| compound | space group | theory | remark | formation energy [eV/atom] |
|---|---|---|---|---|
| hexagonal Nb<sub>2</sub>GeAs | P6<sub>3</sub>/mmc, hexagonal | r²SCAN | - | -0.45 |
| orthorhombic Hf<sub>3</sub>SnO<sub>8</sub> | Cmmm, orthorhombic | PBE | - | -2.86 |
| rhombohedral GeSiN<sub>2</sub> | R3m, rhombohedral | LDA | doubtful: it includes the strain energy of another functional's geometry | -0.79 |
| BaTaO3 | Pm-3m | optB88-vdW | - | -3.40 |
| orthorhombic BaPbZr<sub>2</sub>O<sub>6</sub> | Pmm2, orthorhombic | r²SCAN | doubtful: it includes the strain energy of another functional's geometry | -3.18 |
| hexagonal Zr<sub>2</sub>GeO<sub>3</sub> | P-6m2, hexagonal | PBE | doubtful: it includes the strain energy of another functional's geometry | -2.01 |
| cubic Si<sub>3</sub>Sb<sub>4</sub> | Fd-3m, cubic | MACE-MPA-0 (machine-learned potential) | - | 0.32 |
| TaNbCo6 | P4/mmm | PBE | doubtful: it includes the strain energy of another functional's geometry | -0.14 |
| hexagonal TiCuBi | P6<sub>3</sub>/mmc, hexagonal | SevenNet-l3i5 (machine-learned potential) | doubtful: it relaxed to a cell whose proportions differ from the given one's by over 8% | 0.10 |
| Hf2V3In4 | P63/mcm | PBE | - | 0.13 |
| orthorhombic GaIn<sub>3</sub>PAs<sub>3</sub> | Amm2, orthorhombic | vdW-DF-cx | doubtful: it includes the strain energy of another functional's geometry | -0.22 |
| monoclinic HZO (HfZrO<sub>4</sub>) | P2<sub>1</sub>/m, monoclinic | PBE | - | -3.42 |